Simulation summary

[PET-OMAD-S (machine-learned potential)] lanthanum iridium boride LaIr3B2 (space group P6/mmm, No. 191), neutral lanthanum vacancy, 36-atom cell, from the pure elements: formation energy = 3.60 eV